We ran DFT-r2SCAN on the neutral Ag vacancy (site 2 of 2) in Ag3Pd12Rh [P4/mmm, no. 123] (vs. pure elements, 32 atoms/cell) and found that its defect formation energy is 1.5 eV.
We ran r²SCAN+rVV10 on SnCd3Zn3Ge5As12 [P1, no. 1] (remark: doubtful: it includes the strain energy of another functional's geometry) and found that its mixing enthalpy with respect to P1 ZnCdGe2As4 and P1 ZnCdSn2As4 is 2.686 meV/atom.
When AlCr [Imma, no. 74] is calculated with DFT-r2SCAN, the density of states N(E) averaged over approximately E_F ± 0.2 eV is 0.833 states/eV per atom and the Fermi-surface average of v_F is 2.781 10⁵ m/s.
We ran LAK on NbTa4Ti3C4 [P3m1, no. 156] (remark: doubtful: it includes the strain energy of another functional's geometry) and found that its formation energy is -0.7 eV/atom.